r2SCAN meta-GGA run on N on Si's site near the interface of SiO2 on Si(001), 1.4 Å into the Si from interface 2, at a site bonded to 4 Si (remark: one site in one model; shallow levels aren't counted) finished: stable charge with the Fermi level at the VBM of Si = 0.00 e, stable charge with the Fermi level at the CBM of Si = -1 e
HSE06 hybrid DFT run on a Si vacancy near the interface of Si3N4 on Si(001), 2.5 Å into the Si from interface 1, at a site bonded to 4 Si (remark: one site in one model; shallow levels aren't counted; includes a wider rearrangement of the stack; the carrier is trapped on other atoms nearby; its rebonding leaves an atom further out short of a bond) finished: stable charge with the Fermi level at the VBM of Si = 1 e, stable charge with the Fermi level at the CBM of Si = -2 e